First-principles data

At the r2SCAN level, Ti4RuCu [P4/mmm] (on the lattice of Ti4RuAg) shows a ρλ figure of merit for c-axis transport of 48.17 10⁻¹⁶ Ω m².

At the PBEsol level, Ni4GeSi [P4mm] shows a ρλ figure of merit for c-axis transport of 32.39 10⁻¹⁶ Ω m².

According to PBEsol, AgVGe [P4/nmm] (on the lattice of MgVGe) has a ρλ figure of merit for c-axis transport of 17.58 10⁻¹⁶ Ω m².

According to r2SCAN, SrCuIn$_{2}$Ge [I4mm, #107] (on the lattice of SrAuIn2Ge) has a ρλ figure of merit for c-axis transport of 67.98 10⁻¹⁶ Ω m².

At the r2SCAN level, W$_{2}$CuCS$_{2}$ [P3m1, #156] (on the lattice of Nb2CuCS2) shows a ρλ figure of merit for c-axis transport of 80.86 10⁻¹⁶ Ω m².

At the PBEsol level, HfW$_{2}$C$_{3}$ [P-3m1, #164] (on the lattice of HfNb2C3) shows a ρλ figure of merit for c-axis transport of 9.461 10⁻¹⁶ Ω m².

At the r2SCAN level, LaAl$_{2}$B$_{2}$ [P-3m1, #164] shows a ρλ figure of merit for c-axis transport of 13.32 10⁻¹⁶ Ω m².

At the PBEsol level, BaAuZnGa$_{2}$ [I-4m2, #119] shows a ρλ figure of merit for c-axis transport of 17.45 10⁻¹⁶ Ω m².

According to r2SCAN, LaCuSb [P6$_{3}$/mmc, #194] has a ρλ figure of merit for c-axis transport of 22.18 10⁻¹⁶ Ω m².

At the r2SCAN level, Ag2Ni3As [R-3m] shows a ρλ figure of merit for c-axis transport of 12.77 10⁻¹⁶ Ω m².

At the PBEsol level, Hf2GaGe3 [R-3m] shows a ρλ figure of merit for c-axis transport of 14.84 10⁻¹⁶ Ω m².

According to PBEsol, Ca$_{2}$PdN$_{2}$ [I4/mmm, #139] has a ρλ figure of merit for c-axis transport of 11.61 10⁻¹⁶ Ω m².

At the PBEsol level, Zr2Pt2GaAl [P-6m2] shows a ρλ figure of merit for c-axis transport of 4.734 10⁻¹⁶ Ω m².

According to r2SCAN, YTaGa [P4/nmm, #129] (on the lattice of ScTaGa) has a ρλ figure of merit for c-axis transport of 43.66 10⁻¹⁶ Ω m².

At the r2SCAN level, NiRh$_{2}$Ga$_{3}$ [P4/mmm, #123] (remark: doubtful: two programs disagree under PBEsol) shows a ρλ figure of merit for c-axis transport of 15.91 10⁻¹⁶ Ω m².

At the PBEsol level, BaNbAuAs2 [I-4m2] (on the lattice of BaNbNiAs2) shows a ρλ figure of merit for c-axis transport of 27.87 10⁻¹⁶ Ω m².